First-principles data

Within r2SCAN+rVV10, the ligand transfer O* + BBr3 → O-BBr2* + Br*, which hands Br to a top In atom (originally bonded to 5 O) on bare bixbyite In2O3(111) (1.78 nm² cell) (remark: the ligand ends on another atom) is found to have a Br-In distance in the product between the atoms that were meant to bond of 4.59 Å and a bond distance of the new B–O bond in the final state of 1.33 Å.